First-principles data

Task: estimate the r²SCAN result for perovskite CaNbO3.
Answer: E_f -3.06 eV atom⁻¹

Q: What does r²SCAN give for Ag2Ga2Se3S (space group C2)?
A: The E_f is -0.56 eV atom⁻¹.

Task: estimate the r²SCAN result for orthorhombic BaV3O6 (space group Immm).
Answer: E_f -2.60 eV atom⁻¹

Q: What does r²SCAN give for orthorhombic HfZrO (space group Pmn21)?
A: The E_f is -1.92 eV atom⁻¹.

Q: What does GGA-PBEsol give for Bi3Se2S2 (space group C2/m)?
A: The E_f is -0.28 eV atom⁻¹.

Task: estimate the r²SCAN result for MgIn2S4 (space group P4122).
Answer: E_f -1.05 eV atom⁻¹

Q: What does r²SCAN give for Ti4Ta2C5F (space group C2/m)?
A: The E_f is -1.20 eV atom⁻¹.

Task: estimate the r2SCAN+rVV10 result for AgScTe2 (space group P-421m).
Answer: E_f -0.91 eV atom⁻¹

Task: estimate the HSE result for rhombohedral BaHf(BO3)2 (space group R-3).
Answer: E_f -3.09 eV atom⁻¹

Task: estimate the r²SCAN result for CaPd4Au8 (space group I4/mmm).
Answer: E_f -0.26 eV atom⁻¹

Q: What does r²SCAN give for AgInTeSe (space group I212121)?
A: The E_f is -0.44 eV atom⁻¹.

Task: estimate the r2SCAN+D4 result for hexagonal GeSb4Te7 (space group P-3m1) (no spin).
Answer: E_f -0.11 eV atom⁻¹
In experiments on GeSb4Te7 (layered tetradymite-like, P-3m1), the formation enthalpy is -135.32 kJ/mol (298 K, silver-saturated, extrapolated from 455-505 K, EMF of galvanic cells).

Task: estimate the HSE06+D3 result for orthorhombic CuHg2GaTe4 (space group Pmn21).
Answer: E_f -0.25 eV atom⁻¹

Task: estimate the r2SCAN+rVV10 result for CeRuAsN (space group P4/nmm).
Answer: E_f -1.18 eV atom⁻¹

Q: What does r²SCAN give for orthorhombic Ca3PdBi2 (space group Pnma)?
A: The E_f is -0.98 eV atom⁻¹.

Q: What does HSE give for trigonal La8Ti7Sb8SiO48 (space group P312)?
A: The E_f is -2.68 eV atom⁻¹.

Q: What does rev-vdW-DF2 give for rhombohedral Sn2Te3 (space group R-3m)?
A: The E_f is -0.21 eV atom⁻¹.

Q: What does HSEsol give for monoclinic Pb11InSn4Te16 (space group Cm)?
A: The E_f is -0.38 eV atom⁻¹.

Task: estimate the r²SCAN result for rhombohedral FeRh5Ga4 (space group R-3m).
Answer: E_f -0.66 eV atom⁻¹

Q: What does HSE give for orthorhombic Ba3ZnO4 (space group Pnma)?
A: The E_f is -2.25 eV atom⁻¹.

Q: What does r²SCAN give for DyCr4Al8 (space group I4/mmm)?
A: The E_f is -0.31 eV atom⁻¹.

Q: What does r²SCAN give for Sr4SiN4 (space group P-1)?
A: The E_f is -1.01 eV atom⁻¹.

Task: estimate the GGA-PBEsol result for HfAu (space group P4/nmm).
Answer: E_f -0.57 eV atom⁻¹

Task: estimate the HSE result for orthorhombic SrAu2SnS4 (space group I222).
Answer: E_f -0.78 eV atom⁻¹